DFT results

compound, symmetry, system, theory, remark, result
diamond cubic Si, Fd-3m, "C_i defect, charge -1, Cs symmetry, local vibrational mode: the 2nd highest of 2", r2SCAN, -, "harmonic wavenumber ν̃ 861 cm⁻¹; harmonic vibrational frequency (64-site supercell, single k-point) 852 cm⁻¹; ω_harm (¹²C → ¹³C at the defect's C) 836 cm⁻¹; wavenumber ν̃ in the harmonic approximation (Si-30 replacing one Si-28 atom 1.76 Å away from the defect's C) 856 cm⁻¹"
alpha-cristobalite SiO2 (101) surface carrying 4.9 × 10¹⁴ single silanols/cm², -, "band of the Si-O stretch of O bonded to Hf and Si (mixed with the Hf-O stretch of O bonded to Hf and Si; motion of the slab's own bonds; one mode per cell) at the reacting site after the step O-Hf(C5H5)(NMe2)2* → O-HfH(C5H5)(NMe2)* + MeN=CH2 (earlier: HfCp(NMe2)3 binds at O-H and loses NMe2 as HNMe2), 1.6 nm² cell", PBEsol, such values missed their lab check in r2SCAN+rVV10; the product may have lower forms, band position (harmonic approximation) 1025 cm⁻¹